First-principles data

According to DD-PBE0 on HSE06 geometries, B on C's site next to Cl on C's site in 4H-SiC (space group P63mc) (4H polytype, charge -1, spin 1/2, on the hexagonal site of C and the quasi-cubic site of C, about C1 symmetry, nucleus: Si with 3 C at 1.83 to 1.84 Å, 1 Cl at 2.45 Å and 3 Si at 2.64 to 2.65 Å, with the most spin) (remark: the isotropic part lacks core polarization) has a ²⁹Si Fermi contact term of -130 MHz and an anisotropic ²⁹Si hyperfine constant b (A∥ = a + 2b) of -43.2 MHz. At the HSE level, Sn_Si-Au_Si in silicon (charge 0, spin 1/2, about Cs symmetry, nucleus: Si with 4 Si at 2.36 Å, 3.82 Å from the atom with the most spin, mean of 2 alike) (remark: the isotropic part lacks core polarization) shows a ²⁹Si Fermi contact term of -21.4 MHz and an anisotropic ²⁹Si hyperfine constant b (A∥ = a + 2b) of -4.26 MHz.